Formula, System, Theory, Remark, Result
"near-interface N dangling bond with mixed back bonds (two Si, one Ga) for Si3N4 on polar-oriented GaN", "1.3 Å into the amorphous Si3N4 from interface 1, the Ga face, (0001), of GaN against Si3N4, total charge 0, reaction: N-H + H′2 → N-H′ + HH′", r²SCAN, one path at one site in one model; an end point may not be fully relaxed; not checked against measurements, energy of the initial state relative to the neutral passivated site alone and H2 in the gas 1.20 eV
a Si dangling bond (backed by three O) near the interface of SiO2 on Si(001) (model 2), "2.6 Å into the amorphous SiO2 from interface 1, total charge 0, reaction: Si-H + H′2 → Si-H′ + HH′", HISS, one path at one site in one model; the same calculation in HSE06 missed its lab check, energy of the initial state relative to the neutral passivated site alone and H2 in the gas 0.00 eV; energy of the transition state relative to the neutral passivated site alone and H2 in the gas 2.91 eV; energy of the final state relative to the neutral passivated site alone and H2 in the gas 0.04 eV